DFT results

- tetragonal Nb2OsB2 (niobium osmium boride) (P4/mnc), r2SCAN structure: r²SCAN with spin–orbit coupling Sharvin conductance per unit area through the (001) plane 0.396 ×10¹⁵ S/m², Sharvin conductance per unit area through the (100) plane 0.348 ×10¹⁵ S/m², Sharvin conductance per unit area through the (110) plane 0.346 ×10¹⁵ S/m², Sharvin conductance per unit area through the (101) plane 0.385 ×10¹⁵ S/m², Sharvin conductance per unit area through the (111) plane 0.375 ×10¹⁵ S/m²
- heazlewoodite (trinickel disulfide), r2SCAN structure: HSE Sharvin conductance per unit area through the (0001) plane 0.429 ×10¹⁵ S/m², Sharvin conductance per unit area through the (10-10) plane 0.470 ×10¹⁵ S/m², Sharvin conductance per unit area through the (11-20) plane 0.468 ×10¹⁵ S/m², Sharvin conductance per unit area through the (10-11) plane 0.479 ×10¹⁵ S/m²
- AuCu3-type LaPd3, r2SCAN structure: r²SCAN Sharvin conductance per unit area through the (001) plane 0.355 ×10¹⁵ S/m², Sharvin conductance per unit area through the (110) plane 0.394 ×10¹⁵ S/m², Sharvin conductance per unit area through the (111) plane 0.420 ×10¹⁵ S/m²
- LuSi (Cmcm), r2SCAN structure, axes c < a < b: r²SCAN Sharvin conductance per unit area through the (001) plane 0.766 ×10¹⁵ S/m², Sharvin conductance per unit area through the (100) plane 0.227 ×10¹⁵ S/m², Sharvin conductance per unit area through the (010) plane 0.303 ×10¹⁵ S/m², Sharvin conductance per unit area through the (110) plane 0.244 ×10¹⁵ S/m², Sharvin conductance per unit area through the (101) plane 0.591 ×10¹⁵ S/m², Sharvin conductance per unit area through the (011) plane 0.724 ×10¹⁵ S/m²